[r2SCAN+rVV10 with HSE06 band edges] Pm-3m NbRh3(111) on P42/mnm TiO2(101) (remark: this method failed a lab check: a barrier's change between two metals on one substrate): Schottky barrier height for electrons = 0.71 eV, Schottky barrier height for holes = 2.67 eV
[r2SCAN with HSE06 band edges] Ni/Si (100) contact: Schottky barrier height for electrons = 0.53 eV, Schottky barrier height for holes = 0.59 eV [expt.: Ni on Si: Schottky barrier for electrons = 0.67 eV (single crystal, (111) face, n-type, chemically prepared surface with residual oxide, after aging, capacitance-voltage), Schottky barrier for holes = 0.51 eV (300 K)]